## CaAl2Si2-type Cd2BaAs2, fixed BaMg2As2 cell
GGA-PBEsol results
mean distance to the closest neighbouring atom: 2.822 Å
mean distance between the cadmium site and the 4 closest atoms: 2.738 Å

## ordered Ge0.5Si0.5C [R3m, rhombohedral], +2.4% biaxial strain parallel to (0001), zero out-of-plane strain
GGA-PBEsol results
mean distance to the closest neighbouring atom: 1.787 Å
minimum first-shell distance around Ge: 2.002 Å
maximum first-shell Ge–neighbour separation r_max: 2.002 Å

## fluorite-type NiSi2, under +3% shear between [001] and [110]
GGA-PBEsol results
mean distance to the closest neighbouring atom: 2.316 Å
minimum first-shell distance around Ni: 2.316 Å
maximum first-shell Ni–neighbour separation r_max: 2.350 Å

## Hf2CuAl [I4/mmm], on the lattice of Ti2CuAl
r2SCAN meta-GGA results
mean distance to the closest neighbouring atom: 2.762 Å
mean distance between the hafnium site and the 12 closest atoms: 2.768 Å

## wurtzite HgTe [P6_3mc, hexagonal], fixed CdTe cell
GGA-PBEsol results
mean distance to the closest neighbouring atom: 2.810 Å
mean distance between the mercury site and the 4 closest atoms: 2.812 Å

## CrB-type CaSi [Cmcm, orthorhombic], +1.6% biaxial strain parallel to (001), zero out-of-plane strain
GGA-PBEsol results
mean distance to the closest neighbouring atom: 2.759 Å
minimum first-shell distance around Ca: 3.078 Å
maximum first-shell Ca–neighbour separation r_max: 3.863 Å

## B2 PdMg, +2% biaxial strain parallel to (001), zero out-of-plane strain
r2SCAN meta-GGA results
mean distance to the closest neighbouring atom: 2.771 Å
minimum first-shell distance around Pd: 2.771 Å
maximum first-shell Pd–neighbour separation r_max: 2.771 Å

## layered rocksalt InNaO2, fixed CuInO2 cell
GGA-PBEsol results
mean distance to the closest neighbouring atom: 1.985 Å
mean distance between the sodium site and the 2 closest atoms: 1.935 Å

## CdGeN2 [R-3m, rhombohedral], fixed ZnGeN2 cell
GGA-PBEsol results
mean distance to the closest neighbouring atom: 2.054 Å
mean distance between the cadmium site and the 6 closest atoms: 2.273 Å

## C [R-3m], +2.4% biaxial strain in the (0001) plane, other dimensions held
rev-vdW-DF2 results
mean distance to the closest neighbouring atom: 1.457 Å
minimum first-shell distance around C: 1.457 Å
maximum first-shell C–neighbour separation r_max: 1.457 Å

## antifluorite Rb2S [Fm-3m, cubic], +1.6% biaxial strain parallel to (001), zero out-of-plane strain
GGA-PBEsol results
mean distance to the closest neighbouring atom: 3.345 Å
minimum first-shell distance around S: 3.345 Å
maximum first-shell S–neighbour separation r_max: 3.345 Å

## Tl [P6_3/mmc, hexagonal]
r2SCAN meta-GGA results
mean distance to the closest neighbouring atom: 3.427 Å
lattice parameter along the a axis: 3.571 Å
c: 5.476 Å
mean distance between the thallium site and the 12 closest atoms: 3.499 Å
measured: a = 3.46, c = 5.52 Å (hcp, 298 K)

## CuSc [Pm-3m, cubic], fixed YCu cell
GGA-PBEsol results
mean distance to the closest neighbouring atom: 2.968 Å
mean distance between the scandium site and the 8 closest atoms: 2.968 Å

## ordered In0.5Ga0.5N [P3m1, trigonal], +2.4% biaxial strain parallel to (0001), zero out-of-plane strain
GGA-PBEsol results
mean distance to the closest neighbouring atom: 2.020 Å
minimum first-shell distance around N: 1.945 Å
maximum first-shell N–neighbour separation r_max: 2.191 Å

## B2 AgMg [Pm-3m, cubic], fixed MgHg cell
GGA-PBEsol results
mean distance to the closest neighbouring atom: 2.977 Å
mean distance between the silver site and the 8 closest atoms: 2.977 Å

## AlIn2N3 [P-3m1, trigonal], under +3% shear between [0001] and [11-20]
GGA-PBEsol results
mean distance to the closest neighbouring atom: 2.175 Å
minimum first-shell distance around N: 2.102 Å
maximum first-shell N–neighbour separation r_max: 2.340 Å

## LaNi2P2 [I4/mmm], on the lattice of CaNi2P2
GGA-PBEsol results
mean distance to the closest neighbouring atom: 2.387 Å
mean distance between the lanthanum site and the 16 closest atoms: 2.994 Å

## Al4P3As [P-4m2], on the lattice of Ga4P3As
GGA-PBEsol results
mean distance to the closest neighbouring atom: 2.371 Å
mean distance between the aluminum site and the 4 closest atoms: 2.378 Å

## GaAlCdS4 [I-4, tetragonal]
GGA-PBEsol results
remark: doubtful
mean distance to the closest neighbouring atom: 2.303 Å
c: 10.12 Å
mean separation ⟨d⟩ between gallium and its 4 closest neighbors: 2.284 Å

## Ga2PAs [R-3m], on the lattice of Al2PAs
GGA-PBEsol results
mean distance to the closest neighbouring atom: 2.542 Å
mean distance between the gallium site and the 6 closest atoms: 2.573 Å

## Li3As [Fm-3m, cubic], fixed Li3Sb cell
GGA-PBEsol results
mean distance to the closest neighbouring atom: 2.810 Å
mean distance between the arsenic site and the 8 closest atoms: 2.810 Å

## A15 V3Si [Pm-3n], on the lattice of V3Co
GGA-PBEsol results
mean distance to the closest neighbouring atom: 2.363 Å
mean distance between the silicon site and the 12 closest atoms: 2.566 Å

## WZrN [P3m1, trigonal], fixed TiWN cell
GGA-PBEsol results
mean distance to the closest neighbouring atom: 2.075 Å
mean distance between the zirconium site and the 3 closest atoms: 2.140 Å

## Ti2CN [R3m, rhombohedral], fixed Hf2CN cell
GGA-PBEsol results
mean distance to the closest neighbouring atom: 2.113 Å
mean distance between the titanium site and the 4 closest atoms: 2.132 Å